Calculated properties

At the DFT (r2SCAN) level, Mo diffusion along the [1-100] symmetric tilt boundary with a (11-21) boundary plane in hcp Ru (remark: this method missed its lab check) shows a segregation energy from its most stable site in bulk Ru (negative if bound) of -0.18 eV.